Relaxed structures from a DFT study of N on O's site near the interface of Al2O3 on GaN(0001)

They can include metastable forms and reference structures, such as a clean host or a free molecule. Learned potentials proposed many of the starting structures, and made any amorphous part.

A periodic cell (Al52Ga75H4N76O78, charge +2, net moment 1 μB), relaxed in r2SCAN:
285
Lattice="11.4785 0 0 -0.4415 11.47 0 -0.3313 -0.3754 23.6772" pbc="T T T"
N 2.557 3.988 0.054
N 7.891 5.474 0.06
N 6.981 8.566 0.126
N 0.798 10.028 0.097
N 6.552 0.167 0.228
N 0.349 1.659 0.221
N 8.761 2.441 0.158
N 10.982 4.737 0.169
N 4.766 6.279 0.159
N 3.921 9.364 0.172
N 1.7 7.037 0.271
N 10.049 7.787 0.335
N 9.175 10.874 0.322
Ga 5.171 1.471 0.68
Ga 2.162 2.192 0.719
Ga 7.374 3.726 0.717
Ga 10.493 2.975 0.831
Ga 4.331 4.477 0.752
Ga 1.253 5.215 0.828
Ga 6.581 6.753 0.77
Ga 3.494 7.57 0.828
Ga 5.685 9.822 0.833
Ga 2.553 10.606 0.759
Ga 10.983 11.311 0.848
Ga 8.308 0.713 0.884
Ga 9.597 5.961 0.852
Ga 0.342 8.301 0.895
Ga 8.697 9.06 0.91
N 5.183 1.432 2.653
N 2.116 2.192 2.674
N 7.394 3.715 2.69
N 4.312 4.484 2.703
N 6.537 6.78 2.723
N 2.544 10.612 2.707
N 8.287 0.678 2.796
N 10.505 2.952 2.759
N 1.237 5.244 2.756
N 9.616 5.991 2.784
N 3.441 7.556 2.754
N 0.355 8.304 2.805
N 8.724 9.075 2.822
N 5.65 9.845 2.759
N 10.959 11.358 2.77
Ga 5.636 3.205 3.342
Ga 6.503 0.173 3.377
Ga 3.433 0.925 3.351
Ga 0.361 1.681 3.385
Ga 8.723 2.47 3.397
Ga 2.559 3.963 3.375
Ga 10.95 4.732 3.414
Ga 7.835 5.488 3.38
Ga 4.768 6.267 3.361
Ga 1.684 7.024 3.414
Ga 10.053 7.784 3.418
Ga 6.954 8.558 3.418
Ga 3.873 9.346 3.381
Ga 0.802 10.092 3.42
Ga 9.177 10.868 3.42
N 6.503 0.171 5.318
N 3.416 0.923 5.301
N 0.341 1.679 5.33
N 8.724 2.459 5.341
N 5.63 3.212 5.293
N 2.536 3.969 5.325
N 7.832 5.504 5.323
N 4.75 6.278 5.309
N 3.859 9.343 5.323
N 10.935 4.736 5.356
N 1.66 7.026 5.351
N 10.049 7.794 5.356
N 6.951 8.577 5.352
N 0.778 10.089 5.352
N 9.171 10.869 5.357
Ga 4.309 4.49 5.932
Ga 8.271 0.669 5.97
Ga 5.176 1.437 5.953
Ga 2.098 2.186 5.98
Ga 10.495 2.948 5.984
Ga 7.388 3.725 5.964
Ga 1.217 5.246 5.993
Ga 9.596 6.009 5.973
Ga 6.515 6.787 5.959
Ga 3.425 7.555 5.958
Ga 0.336 8.304 5.99
Ga 8.729 9.079 5.982
Ga 5.622 9.861 5.967
Ga 2.537 10.614 5.975
Ga 10.939 11.368 5.992
N -0.096 -0.113 7.938
N 8.264 0.661 7.918
N 5.157 1.444 7.895
N 2.08 2.185 7.938
N 10.49 2.94 7.938
N 7.382 3.729 7.912
N 4.298 4.503 7.875
N 9.579 6.009 7.918
N 6.512 6.81 7.901
N 3.408 7.564 7.905
N 0.328 8.298 7.938
N 8.735 9.08 7.926
N 5.609 9.879 7.912
N 2.516 10.614 7.916
N 1.196 5.249 7.957
Ga 8.708 2.442 8.538
Ga 5.605 3.22 8.518
Ga 2.552 3.972 8.525
Ga 4.743 6.291 8.496
Ga 6.947 8.612 8.519
Ga 3.844 9.354 8.541
Ga 6.485 0.198 8.565
Ga 3.411 0.911 8.568
Ga 0.319 1.653 8.6
Ga 10.881 4.737 8.561
Ga 7.81 5.521 8.55
Ga 1.657 7.045 8.569
Ga 10.042 7.781 8.567
Ga 0.772 10.071 8.596
Ga 9.169 10.873 8.562
N 4.741 6.314 10.425
N 6.447 0.261 10.519
N 3.384 0.899 10.524
N 8.698 2.449 10.479
N 5.586 3.241 10.458
N 2.569 3.971 10.484
N 10.84 4.738 10.536
N 7.764 5.532 10.512
N 10.036 7.756 10.519
N 6.944 8.67 10.456
N 3.826 9.37 10.481
N 9.184 10.886 10.502
N 0.3 1.622 10.591
N 1.668 7.017 10.557
N 0.777 10.01 10.555
Ga 7.354 3.717 11.04
Ga 1.188 5.205 10.979
Ga 2.09 2.186 11.092
Ga 10.437 2.922 11.104
Ga 4.335 4.553 11.07
Ga 6.468 6.875 11.066
Ga 3.453 7.59 11.079
Ga 8.737 9.113 11.052
Ga 5.591 9.938 11.078
Ga 8.25 0.661 11.172
Ga 5.094 1.517 11.191
Ga 9.498 6.022 11.212
Ga 0.308 8.231 11.223
Ga 2.505 10.594 11.204
Ga -0.543 11.254 11.255
H 8.295 0.572 12.7
O 1.055 4.978 12.819
O 6.488 7.411 12.846
O 1.866 2.362 12.924
O 7.276 3.365 12.873
O 4.732 4.775 12.937
O 3.835 7.555 12.896
O 9.004 8.982 12.889
O 5.26 10.074 12.894
O 4.662 1.974 13.017
O -0.289 10.633 13.042
O 10.387 3.001 13.06
O 8.943 6.152 13.063
O 0.179 7.82 13.124
O 2.496 10.818 13.091
Al 0.588 3.445 13.643
Al 8.058 7.706 13.613
Al 5.602 3.338 13.774
Al 5.221 8.467 13.794
Al 8.714 2.931 13.866
Al 4.022 6.103 13.883
Al 0.83 6.356 13.89
Al 10.517 9.182 13.995
Al 4.083 10.989 13.999
Al 3.003 2.32 14.316
Al 1.06 11.06 14.263
O 8.613 1.345 14.683
O 2.421 6.17 14.716
Al 9.339 5.744 14.757
O -0.335 5.403 14.879
O 6.916 8.651 14.868
O 0.368 0.816 14.984
O 9.567 7.641 14.994
O 4.234 9.486 15.003
O 5.563 0.512 15.055
O 4.162 3.523 15.052
O 5.014 6.866 15.104
O 3.127 0.711 15.176
O 6.686 3.032 15.241
O 1.44 3.146 15.185
O 8.97 4.075 15.156
O 0.619 9.547 15.235
O 9.404 10.261 15.193
Al 10.117 0.529 15.258
Al 7.037 1.242 15.594
O 7.562 6.019 15.716
Al 7.894 9.731 15.91
Al 6.436 7.344 16.11
Al 7.486 4.276 16.302
Al 0.598 2.08 16.376
Al 2.531 6.527 16.436
Al 4.511 0.913 16.529
O 7.281 11.189 16.586
O 10.293 1.609 16.653
Al -0.146 5.257 16.653
Al 4.092 9.226 16.689
Al 4.328 3.939 16.76
O 0.804 6.744 16.808
Al 9.502 7.677 16.764
O 2.678 8.225 16.841
Al 0.905 8.763 16.811
O 9.769 5.981 17.132
O 7.97 8.418 17.127
O 6.181 1.532 17.243
O 0.143 3.695 17.425
O 5.926 4.546 17.377
O 3.217 5.234 17.42
O 5.356 8.118 17.372
O 3.833 2.374 17.455
O 10.679 8.774 17.489
O 3.99 10.818 17.524
O 1.379 1.208 17.643
O 8.562 3.861 17.779
Al 9.585 2.465 17.972
Al 7.193 0.473 18.098
O 1.44 9.751 18.384
Al 1.823 -0.001 18.673
O 8.612 1.167 18.8
Al 9.102 5.393 18.77
Al 5.126 7.731 19.09
Al 3.556 2.408 19.22
Al 5.966 4.69 19.186
Al 10.14 8.845 19.166
Al 0.401 3.512 19.303
O 6.027 10.833 19.26
O 10.712 2.178 19.36
O 2.228 3.65 19.355
Al 2.965 5.357 19.355
O 4.698 6.044 19.412
O 9.638 7.161 19.393
O 3.764 8.863 19.43
Al 4.198 10.672 19.398
O 3.322 0.577 19.544
O 10.778 4.958 19.454
O 1.686 6.654 19.481
O 9.041 10.228 19.459
Al 1.946 8.473 19.638
O 7.578 5.205 19.746
Al 10.003 0.592 19.793
O 5.008 3.289 19.755
Al 7.305 9.754 19.823
O 6.599 8.181 19.896
Al -0.137 6.596 19.968
O 0.612 0.102 20.104
O 0.125 8.491 20.129
N 1.284 -0.283 21.254
O 0.573 3.603 21.282
O 3.087 5.149 21.278
O 3.973 10.684 21.304
O 6.799 2.042 21.384
O 3.433 2.285 21.414
O 9.446 0.656 21.481
O 2.052 8.748 21.453
Al 5.364 2.973 21.64
O 9.01 3.833 21.595
O 5.846 4.799 21.591
O 7.335 9.799 21.592
Al 3.152 0.491 21.703
Al 7.633 5.121 21.704
O 10.856 6.256 21.674
O 4.865 7.682 21.682
O 8.01 6.903 21.755
O 10.013 9.167 21.811
Al 2.262 3.659 21.85
Al 6.675 8.112 21.868
Al 0.389 9.412 21.886
Al 8.395 2.131 21.974
Al 10.658 4.451 21.985
Al 4.511 5.924 21.985
Al 3.694 9.036 22.009
Al 9.619 7.436 22.196
Al 8.831 10.473 22.2
H 6.277 -0.22 22.885
H -0.036 1.274 22.88
H 1.343 6.67 22.93
N 3.084 0.504 23.626
N 5.274 2.857 23.644

A periodic cell (Al52Ga75H4N76O78, charge +3), relaxed in r2SCAN:
285
Lattice="11.4785 0 0 -0.4415 11.47 0 -0.3313 -0.3754 23.6772" pbc="T T T"
N 2.553 3.985 0.052
N 7.886 5.473 0.065
N 6.981 8.563 0.134
N 0.8 10.026 0.102
N 6.548 0.165 0.225
N 0.346 1.659 0.231
N 8.754 2.442 0.154
N 10.977 4.738 0.166
N 4.765 6.276 0.159
N 3.92 9.364 0.173
N 1.699 7.035 0.271
N 10.048 7.785 0.338
N 9.177 10.874 0.323
Ga 5.157 1.465 0.652
Ga 2.158 2.187 0.706
Ga 7.367 3.722 0.699
Ga 4.325 4.475 0.739
Ga 2.549 10.607 0.745
Ga 10.492 2.972 0.809
Ga 1.25 5.214 0.811
Ga 9.594 5.961 0.84
Ga 6.578 6.751 0.76
Ga 3.492 7.571 0.814
Ga 5.682 9.821 0.82
Ga 10.989 11.311 0.837
Ga 8.308 0.713 0.867
Ga 0.343 8.305 0.879
Ga 8.698 9.063 0.899
N 5.181 1.429 2.646
N 2.118 2.191 2.676
N 7.394 3.713 2.687
N 4.311 4.481 2.701
N 6.537 6.778 2.724
N 2.545 10.609 2.708
N 8.287 0.676 2.791
N 10.506 2.95 2.753
N 1.238 5.242 2.752
N 9.617 5.988 2.782
N 3.441 7.553 2.752
N 0.356 8.301 2.803
N 8.726 9.073 2.821
N 5.651 9.843 2.757
N 10.961 11.355 2.771
Ga 3.435 0.92 3.341
Ga 5.636 3.199 3.327
Ga 4.77 6.262 3.35
Ga 6.505 0.172 3.364
Ga 0.362 1.679 3.374
Ga 8.726 2.467 3.382
Ga 2.56 3.959 3.365
Ga 10.951 4.727 3.402
Ga 7.838 5.484 3.368
Ga 1.685 7.02 3.403
Ga 10.056 7.781 3.406
Ga 6.957 8.555 3.406
Ga 3.875 9.342 3.37
Ga 0.804 10.088 3.411
Ga 9.18 10.866 3.408
N 6.505 0.172 5.312
N 3.416 0.923 5.299
N 0.342 1.68 5.327
N 8.726 2.459 5.334
N 5.631 3.211 5.287
N 2.535 3.969 5.322
N 7.833 5.505 5.319
N 4.75 6.278 5.305
N 1.66 7.026 5.347
N 6.953 8.578 5.347
N 3.859 9.343 5.32
N 0.779 10.089 5.35
N 10.936 4.736 5.351
N 10.05 7.794 5.351
N 9.173 10.87 5.352
Ga 5.174 1.44 5.948
Ga 4.307 4.491 5.927
Ga 8.271 0.672 5.964
Ga 2.096 2.189 5.978
Ga 10.495 2.951 5.981
Ga 7.388 3.727 5.957
Ga 1.216 5.247 5.991
Ga 9.595 6.011 5.969
Ga 6.514 6.788 5.954
Ga 3.424 7.556 5.955
Ga 0.334 8.306 5.988
Ga 8.729 9.082 5.977
Ga 5.621 9.864 5.961
Ga 2.536 10.617 5.973
Ga 10.939 11.372 5.989
N -0.089 -0.113 7.936
N 8.271 0.659 7.912
N 5.16 1.442 7.89
N 2.084 2.185 7.935
N 10.496 2.938 7.935
N 7.388 3.727 7.905
N 4.302 4.502 7.869
N 9.584 6.008 7.914
N 6.517 6.808 7.896
N 3.412 7.562 7.9
N 0.332 8.297 7.935
N 8.741 9.079 7.921
N 5.612 9.878 7.905
N 2.52 10.614 7.914
N 1.2 5.248 7.954
Ga 8.716 2.439 8.542
Ga 5.614 3.218 8.519
Ga 2.559 3.969 8.533
Ga 4.751 6.286 8.5
Ga 6.955 8.608 8.522
Ga 3.851 9.35 8.546
Ga 6.493 0.194 8.566
Ga 3.417 0.908 8.577
Ga 0.327 1.651 8.612
Ga 10.887 4.734 8.57
Ga 7.818 5.517 8.556
Ga 1.663 7.041 8.576
Ga 10.049 7.776 8.576
Ga 0.778 10.067 8.605
Ga 9.178 10.869 8.567
N 5.593 3.241 10.449
N 4.749 6.312 10.422
N 6.456 0.258 10.51
N 3.388 0.901 10.523
N 8.706 2.446 10.476
N 2.577 3.972 10.483
N 10.845 4.738 10.535
N 7.772 5.532 10.51
N 10.042 7.753 10.52
N 6.95 8.672 10.45
N 3.831 9.37 10.478
N 9.195 10.884 10.501
N 0.308 1.622 10.594
N 1.674 7.019 10.553
N 0.784 10.007 10.556
Ga 7.358 3.718 11.049
Ga 1.192 5.207 10.989
Ga 2.096 2.191 11.117
Ga 10.441 2.923 11.123
Ga 4.34 4.551 11.083
Ga 6.473 6.877 11.078
Ga 3.457 7.591 11.089
Ga 8.742 9.115 11.068
Ga 5.595 9.94 11.09
Ga 8.254 0.663 11.178
Ga 5.103 1.517 11.198
Ga 9.503 6.023 11.234
Ga 0.311 8.232 11.243
Ga 2.509 10.597 11.219
Ga -0.537 11.258 11.275
H 8.303 0.554 12.703
O 1.061 4.994 12.819
O 6.506 7.421 12.841
O 1.86 2.388 12.937
O 7.279 3.359 12.868
O 4.74 4.773 12.936
O 3.847 7.555 12.893
O 9.019 8.979 12.891
O 5.262 10.079 12.895
O 4.688 1.958 12.999
O -0.278 10.64 13.045
O 10.38 3.01 13.06
O 8.955 6.149 13.069
O 0.192 7.823 13.127
O 2.498 10.819 13.089
Al 8.072 7.707 13.631
Al 0.57 3.478 13.671
Al 5.6 3.322 13.781
Al 5.233 8.471 13.811
Al 8.705 2.929 13.882
Al 4.036 6.105 13.89
Al 0.841 6.363 13.907
Al 10.529 9.193 14.018
Al 4.082 11.001 14.007
Al 1.069 11.078 14.288
Al 2.959 2.334 14.362
O 8.609 1.336 14.679
O 2.436 6.168 14.718
Al 9.345 5.741 14.777
O -0.321 5.371 14.869
O 6.926 8.661 14.861
O 0.36 0.826 14.994
O 4.161 3.518 15.047
O 9.585 7.641 14.995
O 4.242 9.496 15.005
O 5.555 0.526 15.066
O 5.036 6.884 15.09
O 3.112 0.702 15.167
O 6.693 3.029 15.236
O 1.437 3.146 15.2
O 8.975 4.07 15.163
O 0.618 9.555 15.235
O 9.406 10.265 15.197
Al 10.113 0.536 15.279
Al 7.037 1.238 15.612
O 7.565 6.018 15.695
Al 7.897 9.734 15.918
Al 6.455 7.353 16.12
Al 7.485 4.277 16.303
Al 0.588 2.088 16.406
Al 2.529 6.533 16.441
Al 4.513 0.909 16.549
O 7.281 11.189 16.597
O 10.279 1.629 16.664
Al -0.136 5.256 16.655
Al 4.096 9.229 16.694
Al 4.326 3.941 16.761
O 0.796 6.757 16.779
Al 9.515 7.678 16.772
O 2.681 8.229 16.829
Al 0.909 8.778 16.821
O 9.769 5.972 17.109
O 7.964 8.397 17.108
O 6.192 1.535 17.256
O 3.829 2.373 17.446
O 0.178 3.709 17.426
O 5.924 4.551 17.368
O 3.216 5.236 17.416
O 5.357 8.116 17.373
O 10.677 8.79 17.488
O 3.999 10.817 17.529
O 1.379 1.193 17.647
O 8.552 3.862 17.781
Al 9.551 2.451 18
Al 7.196 0.469 18.12
O 1.451 9.742 18.384
Al 1.757 -0.014 18.718
O 8.627 1.139 18.826
Al 9.1 5.397 18.765
Al 5.126 7.734 19.094
Al 3.54 2.4 19.212
Al 5.961 4.689 19.181
Al 10.136 8.857 19.17
Al 0.397 3.527 19.3
O 6.011 10.838 19.277
O 10.692 2.218 19.368
O 2.227 3.652 19.36
O 10.773 4.969 19.447
Al 2.962 5.358 19.356
O 4.697 6.045 19.417
O 9.633 7.166 19.369
O 3.761 8.857 19.439
Al 4.175 10.675 19.406
O 3.291 0.58 19.542
O 1.68 6.649 19.463
O 9.021 10.216 19.473
Al 1.941 8.468 19.649
O 4.999 3.287 19.744
O 7.572 5.209 19.743
Al 10.073 0.589 19.817
Al 7.295 9.768 19.844
O 6.596 8.189 19.905
Al -0.141 6.606 19.963
O 0.501 0.06 20.053
O 0.12 8.488 20.123
N 1.227 -0.24 21.3
O 0.57 3.616 21.282
O 3.082 5.152 21.281
O 3.931 10.683 21.304
O 6.788 2.038 21.389
O 3.429 2.284 21.419
O 9.445 0.661 21.489
O 2.045 8.685 21.471
Al 5.344 2.96 21.624
O 9 3.834 21.597
O 5.842 4.79 21.594
O 7.33 9.802 21.615
Al 3.057 0.478 21.662
Al 7.628 5.12 21.688
O 10.847 6.257 21.67
O 4.868 7.681 21.694
Al 2.259 3.656 21.835
O 8.01 6.902 21.762
O 10.018 9.165 21.819
Al 6.675 8.112 21.864
Al 0.404 9.463 21.857
Al 8.392 2.124 21.957
Al 10.65 4.455 21.971
Al 4.51 5.923 21.975
Al 3.679 9.031 21.996
Al 9.622 7.443 22.191
Al 8.843 10.475 22.19
H 6.272 -0.225 22.881
H 0.006 1.226 22.887
H 1.344 6.68 22.929
N 3.072 0.502 23.623
N 5.268 2.854 23.646

A periodic cell (Al52Ga75H4N76O78, charge +4, net moment 1 μB), relaxed in r2SCAN:
285
Lattice="11.4785 0 0 -0.4415 11.47 0 -0.3313 -0.3754 23.6772" pbc="T T T"
N 2.551 3.986 0.053
N 7.888 5.475 0.06
N 6.979 8.566 0.13
N 0.793 10.028 0.104
N 6.552 0.168 0.235
N 0.344 1.659 0.229
N 8.757 2.442 0.162
N 10.979 4.737 0.183
N 4.765 6.277 0.161
N 3.921 9.365 0.176
N 1.697 7.037 0.272
N 10.048 7.787 0.342
N 9.172 10.876 0.326
Ga 5.17 1.47 0.68
Ga 2.157 2.191 0.721
Ga 7.372 3.727 0.718
Ga 10.488 2.974 0.839
Ga 4.327 4.476 0.75
Ga 1.253 5.217 0.831
Ga 6.579 6.754 0.771
Ga 3.492 7.571 0.827
Ga 5.684 9.824 0.838
Ga 2.55 10.605 0.761
Ga 8.306 0.715 0.891
Ga 9.591 5.963 0.858
Ga 0.342 8.301 0.9
Ga 8.695 9.063 0.915
Ga 10.979 11.311 0.854
N 5.183 1.434 2.659
N 2.115 2.194 2.678
N 7.394 3.718 2.696
N 4.311 4.485 2.703
N 6.537 6.784 2.727
N 2.543 10.614 2.711
N 8.287 0.681 2.809
N 10.502 2.954 2.771
N 1.238 5.247 2.76
N 9.614 5.995 2.79
N 3.44 7.558 2.756
N 0.355 8.307 2.812
N 8.724 9.08 2.831
N 5.65 9.849 2.768
N 10.956 11.359 2.78
Ga 3.431 0.927 3.347
Ga 5.633 3.208 3.337
Ga 6.504 0.177 3.381
Ga 0.361 1.683 3.383
Ga 8.721 2.473 3.402
Ga 2.558 3.965 3.372
Ga 10.95 4.737 3.411
Ga 7.834 5.493 3.377
Ga 4.767 6.269 3.355
Ga 1.684 7.027 3.413
Ga 10.054 7.787 3.417
Ga 6.954 8.56 3.416
Ga 3.871 9.348 3.377
Ga 0.801 10.094 3.419
Ga 9.175 10.872 3.426
N 6.507 0.177 5.337
N 3.415 0.926 5.305
N 0.343 1.683 5.336
N 5.629 3.218 5.297
N 2.536 3.974 5.327
N 7.833 5.511 5.327
N 4.751 6.283 5.309
N 3.858 9.347 5.326
N 8.724 2.462 5.363
N 10.937 4.743 5.358
N 1.661 7.032 5.354
N 10.051 7.8 5.361
N 6.954 8.581 5.359
N 0.779 10.094 5.357
N 9.169 10.875 5.379
Ga 5.17 1.447 5.94
Ga 4.306 4.498 5.924
Ga 8.273 0.674 5.974
Ga 2.1 2.193 5.972
Ga 10.505 2.959 5.97
Ga 7.383 3.739 5.951
Ga 1.221 5.253 5.985
Ga 9.598 6.015 5.966
Ga 6.513 6.79 5.953
Ga 3.427 7.558 5.952
Ga 0.338 8.308 5.986
Ga 8.73 9.077 5.975
Ga 5.619 9.858 5.953
Ga 2.539 10.618 5.969
Ga 10.947 11.374 5.984
N -0.087 -0.106 7.949
N 5.148 1.455 7.897
N 2.08 2.194 7.939
N 10.505 2.955 7.939
N 7.377 3.749 7.916
N 4.298 4.512 7.873
N 9.583 6.017 7.919
N 6.512 6.818 7.904
N 3.413 7.568 7.907
N 0.33 8.305 7.942
N 8.739 9.079 7.938
N 5.607 9.876 7.912
N 2.519 10.619 7.92
N 8.267 0.671 7.986
N 1.202 5.258 7.958
Ga 6.442 0.189 8.511
Ga 8.724 2.502 8.48
Ga 5.597 3.234 8.507
Ga 2.555 3.981 8.518
Ga 7.816 5.544 8.544
Ga 4.745 6.296 8.494
Ga 6.947 8.612 8.514
Ga 3.84 9.352 8.535
Ga 9.201 10.849 8.525
Ga 3.4 0.917 8.562
Ga 0.328 1.664 8.595
Ga 10.893 4.758 8.554
Ga 1.663 7.052 8.56
Ga 10.052 7.779 8.568
Ga 0.781 10.071 8.594
N 4.749 6.317 10.431
N 6.437 0.262 10.546
N 3.383 0.905 10.523
N 8.716 2.495 10.489
N 5.583 3.248 10.453
N 2.574 3.979 10.481
N 10.848 4.756 10.536
N 7.778 5.55 10.516
N 10.041 7.765 10.528
N 6.95 8.68 10.455
N 3.834 9.379 10.482
N 0.304 1.629 10.596
N 1.676 7.032 10.554
N 0.774 10.018 10.562
N 9.188 10.895 10.558
Ga 8.252 0.691 10.693
Ga 7.333 3.756 11.017
Ga 1.201 5.222 10.971
Ga 2.096 2.201 11.094
Ga 10.478 2.951 11.102
Ga 4.329 4.563 11.076
Ga 6.471 6.882 11.07
Ga 3.458 7.594 11.077
Ga 8.735 9.091 11.068
Ga 5.59 9.914 11.087
Ga 5.073 1.54 11.189
Ga 9.51 6.031 11.231
Ga 0.317 8.235 11.223
Ga 2.51 10.597 11.193
Ga -0.506 11.275 11.28
O 7.267 3.35 12.843
O 1.073 5.004 12.811
O 6.513 7.415 12.848
O 1.871 2.385 12.927
O 3.853 7.565 12.89
O 9.003 8.994 12.905
O 5.313 10.085 12.91
O 4.677 1.952 13.013
O 4.721 4.755 12.96
O 10.392 3.031 13.059
O 8.963 6.138 13.095
O 0.184 7.827 13.13
O -0.3 10.655 13.069
O 2.506 10.795 13.081
H 8.392 0.555 13.595
Al 8.075 7.698 13.634
Al 0.605 3.493 13.657
Al 8.716 3.044 13.821
Al 5.601 3.311 13.775
Al 5.244 8.454 13.806
Al 4.027 6.116 13.88
Al 0.844 6.366 13.899
Al 10.545 9.159 14.004
Al 4.08 10.953 13.99
O 8.649 1.176 14.295
Al 2.999 2.308 14.323
Al 1.101 11.053 14.281
O 2.435 6.167 14.722
Al 9.365 5.762 14.814
O -0.307 5.377 14.877
O 6.929 8.658 14.88
O 0.415 0.828 14.973
O 9.579 7.651 15.015
O 4.242 9.471 15.001
O 5.511 0.502 15.059
O 4.235 3.433 15.086
O 5.036 6.876 15.084
Al 10.216 0.474 15.218
O 3.087 0.684 15.169
O 6.827 2.943 15.204
O 1.473 3.158 15.19
O 8.993 4.073 15.168
O 0.617 9.546 15.238
O 9.394 10.255 15.182
Al 6.923 1.222 15.673
O 7.552 6.004 15.719
Al 7.892 9.739 15.933
Al 6.435 7.34 16.117
Al 7.498 4.267 16.325
Al 0.587 2.101 16.355
Al 2.518 6.514 16.448
O 7.754 -0.195 16.525
O 10.163 1.694 16.464
Al 4.423 0.885 16.552
Al -0.143 5.242 16.665
Al 4.087 9.202 16.691
Al 4.301 3.902 16.794
O 0.793 6.732 16.817
Al 9.51 7.686 16.8
O 2.669 8.213 16.828
Al 0.907 8.77 16.827
O 9.752 5.965 17.076
O 7.972 8.44 17.14
O 6.112 1.507 17.273
O 0.101 3.648 17.401
O 5.924 4.486 17.361
O 3.206 5.213 17.413
O 5.356 8.106 17.372
O 3.761 2.343 17.477
O 10.68 8.801 17.49
O 3.967 10.793 17.515
O 1.254 1.118 17.601
O 8.565 3.856 17.775
Al 9.616 2.473 17.926
Al 7.188 0.489 18.117
O 1.441 9.736 18.391
Al 1.788 -0.015 18.677
O 8.638 1.165 18.748
Al 9.098 5.394 18.758
Al 5.125 7.721 19.1
Al 5.965 4.68 19.188
Al 10.143 8.855 19.176
O 6.025 10.819 19.235
O 10.72 2.162 19.322
Al 3.54 2.395 19.267
Al 0.391 3.51 19.322
O 2.21 3.644 19.345
O 9.64 7.161 19.328
O 10.791 4.968 19.394
Al 2.961 5.348 19.365
O 4.697 6.03 19.39
O 3.761 8.851 19.423
Al 4.18 10.66 19.396
O 3.295 0.561 19.523
O 1.688 6.648 19.478
O 9.031 10.231 19.451
O 5.004 3.28 19.749
O 7.578 5.206 19.73
Al 1.946 8.463 19.651
Al 10.001 0.591 19.79
Al 7.301 9.747 19.829
O 6.599 8.175 19.895
Al -0.139 6.594 19.955
O 0.596 0.095 20.112
O 0.12 8.477 20.134
N 1.273 -0.29 21.261
O 0.555 3.611 21.276
O 3.09 5.136 21.273
O 3.963 10.682 21.294
O 6.802 2.038 21.368
O 3.409 2.274 21.387
O 9.437 0.658 21.473
O 2.049 8.747 21.458
Al 5.373 2.972 21.642
O 9.008 3.833 21.591
O 5.848 4.798 21.578
O 7.327 9.802 21.594
Al 3.138 0.481 21.713
Al 7.635 5.124 21.703
O 10.829 6.246 21.652
O 8.01 6.905 21.748
O 4.861 7.676 21.675
O 10.005 9.165 21.805
Al 2.25 3.657 21.854
Al 6.672 8.11 21.873
Al 0.384 9.408 21.896
Al 8.392 2.132 21.978
Al 10.647 4.45 22.008
Al 4.509 5.919 21.991
Al 3.692 9.034 22.014
Al 9.613 7.436 22.207
Al 8.824 10.475 22.203
H 6.28 -0.22 22.892
H -0.044 1.272 22.887
H 1.342 6.672 22.93
N 3.081 0.505 23.63
N 5.271 2.855 23.639
